When an isolated system of one neutral cadmium atom and one neutral tin atom (lowest state found, head-on (180° c.m. scattering), c.m. energies) is calculated with scalar-relativistic LDA (remark: not checked against measurements), the closest-approach distance at 1 eV is 2.102 Å, the closest-approach distance at 3 eV is 1.966 Å, the closest-approach distance at 10 eV is 1.743 Å, the closest-approach distance at 30 eV is 1.502 Å, the closest-approach distance at 100 eV is 1.230 Å and the closest-approach distance at 300 eV is 0.977 Å. We ran ωB97M-V/SMD//B3LYP-D4 on the aqueous cleavage of the Sn-O bond of Sn(OH)3-OIn(OH)2(H2O) (a cluster model of an oxide of In, Ga, Zn or Sn, such as IGZO or ITO) by acid hydrolysis with H3O⁺ (3 further explicit waters, etchant at 1 mol/L) (remark: this method missed its lab check; includes the metal's uptake of water; the metal may hold too few waters; forms with a further bridge, which can be much lower, were left out) and found that its electronic energy of the reactant complex relative to the isolated reactants is -196.0 kJ mol⁻¹ and its ΔE_elec of the product complex vs. separated reactants is -160.7 kJ mol⁻¹. We ran PBE0-D3(BJ)/SMD//B3LYP-D4 with no outer waters on the aqueous conversion of [Cu(C5H7O2)(OH)(H2O)2] (square pyramidal, doublet, ligand bound by 2 carbonyl O) to [Cu(C5H7O2)(OH)(H2O)] (square planar, doublet, ligand bound by 2 carbonyl O) (balanced by liquid water; ligand, in any protonation state: acetylacetonate) (remark: not checked against measurements) and found that its standard Gibbs energy change (ΔG°, 25 °C) is -6.9 kJ mol⁻¹. When a full inhibitor layer of aniline (bound by aniline → C6H6N* + H*) on bare noncrystalline Al2O3 (supercell area 1.11 nm², surface density 2.7 molecules per nm²) is calculated with optB88-vdW//r2SCAN+rVV10 (remark: r2SCAN+rVV10 missed its lab check on layers' densities and losses; one patch of a glass that a learned potential made), the mean reaction energy per molecule is -1.58 eV and the reaction energy for re-adsorption of the most weakly bound molecule is -1.46 eV. We ran r2SCAN+rVV10 on the band of the torsion of OH bonded to Hf (mixed with the Hf-O stretch of OH bonded to Hf; one mode per cell) at the reacting site before the step O-H* + SiMe3(NMe2) → O-SiMe3* + HNMe2 on hydroxylated monoclinic HfO2(-111), with 2.3 terminal OH and 2.3 bridging OH per nm² (1.3 nm² cell) and found that its relative contribution of the named vibration to the band is 66 %. When C2H5* → CH3CH* + H* on Al/Rh-terminated RhAl(110) is calculated with rev-vdW-DF2 (remark: this method missed its lab check), the transition-state energy relative to the adsorbed reactant is 0.55 eV. When the initial uptake of tetrakis(ethylmethylamido)hafnium with no inhibitor on native tungsten oxide, modeled as amorphous WO3 with 4.1 OH groups per nm², relative to amorphous SiO2 with 4.1 OH groups per nm² (gas-phase precursor at a pressure of 10 Pa) is calculated with transition-state theory on r2SCAN+rVV10 (no better than guessing on published processes) (remark: this method missed its lab check on sticking probabilities; first steps on ideal surfaces, not a film's selectivity; one patch of a glass that a learned potential made; the slab has a lower form; this approach missed its lab check on selectivity; uptake on SiO2 may be too high; uptake on oxidised W may be too high), the lg of the uptake rate on surface-oxidised W relative to that on SiO2, at 150 °C is 0.0, the lg of the uptake rate on surface-oxidised W relative to that on SiO2, at 250 °C is 0.0 and the lg of the uptake rate on surface-oxidised W relative to that on SiO2, at 350 °C is 0.0. When a surface Ru atom (bonded to H and 9 Ru; level with the adsorbate-free surface's top heavy atom; one of 3 alike) beside the adsorbed product of the step aniline → NHPh* + H* (aniline dissociates at a bond to H) on bare Ru(0001) slab (coverage = 0.99/nm2) is calculated with RPBE ΔSCF on r2SCAN+rVV10 geometries (remark: its lab check passed, but had no case like this; the product may have lower forms), the Ru 3d5/2 core-level binding energy (CLBE, Fermi-level reference, aligned to one measured peak) is 279.69 eV and the XPS chemical shift of Ru 3d5/2 from the substrate component is -0.30 eV.